Computed values

Task: estimate the HSE06 result for AuGaS2 (R-3m, No. 166).
Answer: a-axis length 3.620 angstrom, cell length c 21.47 angstrom, ρ_calc 6.766 g/cc, mean nearest-neighbour (NN) spacing 2.334 angstrom and smallest interatomic separation 2.295 angstrom

Task: estimate the HSE06 result for the (110) CoPt5Ni4 surface (P4/mmm, No. 123) (3.8 Å thick) (remark: doubtful: it includes the strain energy of another functional's geometry).
Answer: specific surface energy 2.00 J/m²

Q: What does MACE-MPA-0 (machine-learned potential) give for the (110) Ta2Ni3 surface (P4/nmm, No. 129) (8.9 Å thick)?
A: The specific surface energy is 1.97 J/m².

Task: estimate the PBEsol result for BaTiAsPO8 (P3).
Answer: enthalpy of formation -2.48 eV per atom

Q: What does HSE06 give for the (110) Sc2IrCo surface (Fm-3m, No. 225) (11.1 Å thick)?
A: The vacuum work function is 4.00 eV.

Task: estimate the r²SCAN result for the (100) SrRhBi surface (P21/m, No. 11) (10.9 Å thick).
Answer: vacuum work function 3.07 eV

Q: What does r2SCAN+rVV10 give for a lutetium substitutional on scandium (14-fold site) in Sc4O (C2/c, No. 15) (1 out of 24)?
A: The electronic DOS in a window of about ±0.4 eV centered on the Fermi energy is 1.326 states/eV per atom.

Task: estimate the HSE06 result for the (010) Ag3SeF2 surface (Immm, No. 71) (7.7 Å thick) (remark: doubtful: it includes the strain energy of another functional's geometry).
Answer: specific surface energy 0.21 J/m²